Cu in place of one Si atom 0.3 Å below the Ni/Si-terminated NiSi(111) surface, axes b < a < c by rev-vdW-DF2 (remark: this method missed its lab check on pure metals) -> substitution energy (Cu taken from solid Cu, Si returned to solid Si) 1.11 eV, segregation energy (from the like site 4.9 Å deep, negative if this site is favored) -0.12 eV
C in place of one Si atom 4.5 Å below the Si-terminated IrSi(011) surface, axes b < a < c by rev-vdW-DF2 (remark: this method missed its lab check on pure metals) -> substitution energy (C taken from gaseous CH4 minus 2 H2, Si returned to solid Si) 4.97 eV
Ir on Ta's site in amorphous Ir45Ta55, mean over sites by RPBE on r2SCAN geometries (remark: not checked against measurements; a learned potential made the glass; only 2 sites gave a value) -> substitution energy (against bulk Ir and bulk Ta) -0.56 eV
one antimony atom incorporated on the tantalum sublattice of TaSi2 at 0.8 Å below the silicon-terminated (10-12) face, Sb relaxes off the site by RPBE on rescaled rev-vdW-DF2 geometries (remark: the same calculation in rev-vdW-DF2 missed its lab check on pure metals; metastable, as the impurity lies lower away from the site) -> substitution energy (Sb taken from gaseous SbH3 minus 3/2 H2, Ta returned to solid Ta) 0.76 eV
Cl in place of one N atom 4.3 Å below the TiN(100) surface by RPBE on rescaled rev-vdW-DF2 geometries (remark: the same calculation in rev-vdW-DF2 missed its lab check on pure metals) -> substitution energy (Cl taken from gaseous HCl minus ½ H2, N returned to gaseous NH3 minus 3/2 H2) 4.41 eV
Ru on Ta's site in amorphous Ta39Al14N47, mean over sites by RPBE on r2SCAN geometries (remark: not checked against measurements; a learned potential made the glass) -> substitution energy (against bulk Ru and bulk Ta) 1.76 eV
Sb occupying a single Al vacancy 5.5 Å below the γ-TiAl(110) surface with Al termination, indices of the four-atom cell by RPBE on rescaled rev-vdW-DF2 geometries (remark: the same calculation in rev-vdW-DF2 missed its lab check on pure metals) -> substitution energy (Sb taken from gaseous SbH3 minus 3/2 H2, Al returned to solid Al) -0.62 eV
Al/Sc-terminated Al3Sc(111) with one Al atom 2.5 Å below the surface replaced by Cu by RPBE on rescaled rev-vdW-DF2 geometries (remark: the same calculation in rev-vdW-DF2 missed its lab check on pure metals) -> substitution energy (Cu taken from solid Cu, Al returned to solid Al) 0.42 eV, segregation energy (from the like site 4.9 Å deep, negative if this site is favored) 0.17 eV